DFT results

formula	symmetry	theory	result
BaSr₂Pd	No. 63	r²SCAN+rVV10	mean Bader charge (Ba) 0.71 e; mean Bader charge (Sr) 0.75 e; mean Bader charge (Pd) -2.22 e
Sr(OH)Br·4H₂O	No. 2	r²SCAN+rVV10	field gradient Vzz (Sr) 5.03 ×10²¹ V/m²; field gradient's asymmetry (Sr) 0.50; quadrupole coupling size (Sr) 37.1 MHz; highest NQR line (Sr) 6.05 MHz; field gradient Vzz (Br) 2.98 ×10²¹ V/m²; field gradient's asymmetry (Br) 0.36
LaSc₂Rh	No. 123	DFT (r2SCAN)	colour CIELAB (L*) 83; colour CIELAB (a*) -4; colour CIELAB (b*) 5; colour CIELAB (C*) 6
C₁₀H₁₄Cl₂N₁₀O	No. 13	r²SCAN+rVV10	nearest neighbours (H–O) 0.99 Å; nearest neighbours (H–N) 1.02 Å; nearest neighbours (C–H) 1.08 Å; nearest neighbours (C–N) 1.30 Å; nearest neighbours (H–Cl) 2.09 Å
Ni3Pt	I4/mmm	DFT (r2SCAN)	site moments (Pt) 0.35 μB
C₆H₁₈Cl₄P₂Re	No. 14	r²SCAN+rVV10 shifted to the HSE06 gap	refractive index at 589 nm (at 48° from a) 1.85; refractive index at 589 nm (along b) 1.86; refractive index at 589 nm (at 37° from c) 1.89
La2MnAuC	P4/mmm	DFT (r2SCAN)	electrons per atom (filled shells, La 5d) 2.2; band centre from the Fermi level (filled shells, La 5d) -2.33 eV; electrons per atom (filled shells, La 4f) 0.2; band centre from the Fermi level (filled shells, La 4f) -1.96 eV; electrons per atom (filled shells, Mn 3d) 5.5; band centre from the Fermi level (filled shells, Mn 3d) -2.94 eV
Er2Ni2In	Cmmm	DFT (r2SCAN)	resistivity times mean free path along worst axis 30.7 ×10⁻¹⁶ Ω m²